Computed values

PBEsol ΔSCF on r2SCAN geometries gives the Si_N-Hf_Si complex in β-trisilicon tetranitride in P6₃/m (charge +3, on the N site with 3 Si at 1.73 to 1.74 Å, atom: N with 4 Si at 1.85 to 1.87 Å, 4.5 Å from the defect) (remark: such values missed their lab check) a N 1s binding energy shift with respect to the corresponding site in the pristine bulk of 2.81 eV and a N 1s BE shift referenced to the mean over N sites in the pristine host of 2.91 eV.